Calculated properties

r2SCAN, from the optical spectrum run on cubic ScZrRu2 (Fm-3m, #225) finished: plasma frequency ωp of the free electrons = 5.91 eV
Meep, on r2SCAN run on Sc5O (C2/c) finished: dense L/S contrast of the mask = 94.6 %, mask-induced best-focus difference between two pitches = 11.6 nm
derived from Eliashberg theory (on r2SCAN's linear response, with PBEsol's spin-orbit correction) run on hexagonal TiTaB4 (P6/mmm, #191) finished: superconducting thermodynamic critical field Bc at T = 0 K = 0 mT
r2SCAN run on orthorhombic Gd2ZrO5 (Pnma, #62) finished: density ρ = 6.82 g/cm3, energy above the convex hull of competing phases = 54 meV per atom, cohesive energy Ec = 7.20 eV/atom
r2SCAN run on (110)-oriented tetragonal Sc4MgIn3 surface (I4/mmm, #139) finished: surface energy per unit area = 1.17 J/m2
r2SCAN run on orthorhombic PbAl2O4 (Ama2, #40) finished: largest principal value of the r2SCAN BTE lattice thermal conductivity tensor at 300 K = 2.92 W/(m·K)
evGW0 run on monoclinic Zn2Al2S5 (P21, #4) finished: theoretical E_gap = 5.03 eV
r2SCAN run on (021)-oriented orthorhombic Pd3B surface (Pnma, #62) finished: surface energy per unit area = 1.60 J/m2
r2SCAN run on orthorhombic ScPtAl (Pnma, #62) finished: density ρ = 8.47 g/cm3, energy above the convex hull of competing phases = -94 meV per atom, cohesive energy Ec = 5.67 eV/atom, total DOS at the Fermi energy = 0.43 per eV per atom
PBE0 run on rhombohedral Ca4IrO6 (R-3c, #167) (remark: the magnetic order is undecided) finished: magnetic moment per atom = 0.09 μB per atom
r2SCAN with the coupling to phonons run on cubic Pr12Ni6Ge (Im-3, #204) finished: Sommerfeld constant from r2SCAN with any spin-orbit coupling correction included = 111.97 mJ/(mol K²)
r2SCAN+U run on Hg2WO4 (C2/c) finished: magnetic moment per atom = 0.00 μB per atom
r2SCAN run on (110)-oriented D022 NbAl3 surface finished: E_vac − EF = 4.07 eV
Boltzmann equation in r2SCAN+rVV10 run on rhombohedral Mg2ScCr3S8 (R-3m, #166) finished: fractional contribution of intermode tunnelling to κph at T = 300 K from the phonon Boltzmann equation in r2SCAN = 1.94 %, ⟨Γ/ω⟩ (phonon BTE, r2SCAN, 300 K) = 0.67 %
r2SCAN run on tetragonal Sr2Ca2As2O (I4/mmm, #139) finished: elastic shear modulus = 43 GPa, E-modulus = 103 GPa
r2SCAN+rVV10 run on (10-14)-oriented rhombohedral Sr2AsBr surface (R-3m, #166) finished: surface energy per unit area = 0.50 J/m2
r2SCAN run on tetragonal BaPd2Zn2 (I4/mmm, #139) finished: V/N = 21.2 Å^3/atom
r2SCAN run on Na3LaO3 (Pm-3m) finished: V/N = 16.4 Å^3/atom
Boltzmann equation in r2SCAN+U, with Rb's mass set to 39.1 run on trigonal RbMnIO6 (P312, #149), temperature: 300, mass of: Rb, mass: 39.1 finished: mean phonon Γ/ω at 300 K (r2SCAN+U BTE, atomic mass of one species altered) = 1.10 %, coherence fraction κC/κL at 300 K (r2SCAN+U, BTE, one element's mass changed) = 2.00 %, ratio of four-phonon to total scattering for heat-transporting modes at T = 300 K in an r2SCAN+U BTE calculation with the mass of one atomic species altered = 9.0 %, phonon MFP at 50% κL accumulation at 300 K from the r2SCAN+U BTE with the atomic mass of one element modified = 24.4 nm
r2SCANh run on CaSn(BO3)2 (R-3) (remark: without LO-TO splitting) finished: highest-frequency Γ mode without LO–TO splitting = 1258 cm⁻¹
Meep, on r2SCAN run on orthorhombic LiLaNi (Cmcm, #63) finished: wire-grid polarizer extinction ratio at 248 nm = 15.1 dB, transmission of the wire grid at 248 nm = 43 %
r2SCAN with independent particles and G0W0's gap, at long wavelengths run on tetragonal Ga4SnSb2Se (I-42m, #121) finished: independent-particle birefringence Δn in the long-wavelength limit = 0.102, index of refraction n(λ → ∞) at the independent-particle level = 3.82
phonons at Γ and the response to a field (r2SCAN+rVV10) run on rhombohedral ZrGeO3 (R-3, #148) finished: ε_static as supplied to AMSET = 20.1, effective polar optical phonon energy ħω_po = 75 meV
at 0 K, r2SCAN run on orthorhombic LiRa3Zr5Ta3O21 (Cmc21, #36) finished: largest component of the clamped Pockels tensor = 2.18 pm/V, maximum clamped EO figure of merit n³r/εr (εr in the field direction) = 0.57 pm/V, maximum clamped electro-optic figure of merit n³r = 19.4 pm/V
HSE06 run on orthorhombic BaYCuTe3 (Cmcm, #63) finished: theoretical E_gap = 1.16 eV
phonons alone in PBEsol, with the spins held in order, at 300 K run on orthorhombic Mn2Pd5Zn (Cmmm, #65) finished: phonon contribution to the electrical resistivity at 300 K = 5.00 μΩ cm, electron MFP for e-ph scattering ℓe-ph(300 K) = 36.0 nm
r2SCAN+rVV10 run on 1T-PtS2 finished: dimensionless Fröhlich parameter α (electrons) = 0.050, electron Fröhlich polaron binding energy E_pol = 2.05 meV, effective mass of the large electron polaron = 0.318 m_0, average LO phonon energy = 40 meV, zero-frequency permittivity ε(0) used in polaron modelling = 16.2
r2SCAN run on hcp Ru (P63/mmc) finished: superconducting gap variation across the Fermi surface (r2SCAN, SOC-corrected where applicable) = 44 %, clean-limit λL (r2SCAN, SOC-corrected where applicable) = 27 nm, ξ0 (clean limit, r2SCAN + any SOC correction) = 490 nm, product λ⟨ω²⟩ of EPC constant and mean square phonon frequency = 288 meV², r2SCAN logarithmically averaged phonon energy ħω_log, with the spin-orbit coupling correction if any = 23.7 meV
r2SCAN+U run on langasite-type Sr3Fe3TaSi2O14 finished: density ρ = 4.79 g/cm3, energy above the convex hull of competing phases = 10 meV per atom
isotropic Eliashberg theory in r2SCAN run on orthorhombic Sc3ZrN4 (Cmmm, #65) finished: superconducting transition temperature from isotropic Eliashberg theory = 0.0 K
r2SCAN+rVV10 run on orthorhombic TlTaSe3 (Pnma, #62) finished: density ρ = 8.05 g/cm3, energy above the convex hull of competing phases = -12 meV per atom, cohesive energy Ec = 4.52 eV/atom
r2SCAN run on tetragonal AgAlTe2 (P-4m2, #115) finished: elastic shear modulus = 17 GPa, E-modulus = 45 GPa